{"formula": "MnNi2Zn", "sg": "Fm-3m, #225", "case": "neutral nickel-on-manganese antisite defect, 32-atom cell, from the pure elements", "xc": "r2SCAN", "ΔEf [eV]": 0.98}
{"formula": "MgSiO3 post-perovskite", "sg": "Cmcm, #63", "case": "nickel replacing silicon, 1 in 6", "xc": "HSE06", "theoretical width of the largest electronic gap close to EF [eV]": 3.946, "theoretical E_gap (HOMO-LUMO) [eV]": 2.673, "measured": "undoped MgSiO3 (enstatite, Pbca): band gap 8.8 eV (300 K, normal-incidence specular reflectance)"}
{"formula": "CuAuSn", "sg": "F-43m, #216", "case": "neutral tin-on-gold antisite defect, 24-atom cell, from the pure elements", "xc": "PBEsol", "remark": "doubtful", "ΔEf [eV]": -0.01}
{"formula": "LaAu2Ag2", "sg": "I4/mmm, #139", "xc": "r²SCAN+SOC", "DOS within ~0.2 eV of EF [states/eV per atom]": 0.403}
{"formula": "CaPd2In7", "sg": "I4/mmm, #139", "case": "neutral palladium monovacancy, 30-atom cell", "xc": "HSE06", "DOS within ~0.4 eV of EF [states/eV per atom]": 0.335}
{"formula": "V7Pt", "sg": "I4/mmm", "xc": "PBEsol", "average volume per atom [Å³/atom]": 13.1}
{"formula": "BaCaMn4Bi4", "sg": "Pm, #6", "xc": "r2SCAN", "remark": "not the ground state", "Poisson's ratio (Hill)": 0.283, "longitudinal acoustic velocity (polycrystalline average) [km/s]": 3.065, "isotropic aggregate VS [km/s]": 1.686, "Debye temperature from elastic wave velocities [K]": 184.1}
{"formula": "Cr3N2", "sg": "R-3c, #167", "xc": "MS1", "DOS within ~0.4 eV of EF [states/eV per atom]": 0.927}
{"formula": "Y3SnTe2", "sg": "C2/c", "xc": "r2SCAN", "unit-cell parameter a [Å]": 7.620, "cell parameter along the b axis [Å]": 13.14, "lattice constant c [Å]": 7.595}
{"formula": "Fe7Pt", "sg": "Im-3m", "case": "neutral Fe vacancy (next to 6 Fe and 2 Pt), 32-atom cell", "xc": "r2SCAN", "mean radial displacement of the defect's first coordination shell (positive outward) [Å]": -0.071, "maximum host-atom displacement [Å]": 0.076}
{"formula": "Pt3Si", "sg": "C2/m, #12", "xc": "HSE06", "DOS within ~0.2 eV of EF [states/eV per atom]": 0.132}
{"formula": "Ba2AuSe", "sg": "Cmcm, #63", "xc": "PBEsol", "Debye temperature from elastic wave velocities [K]": 150.5}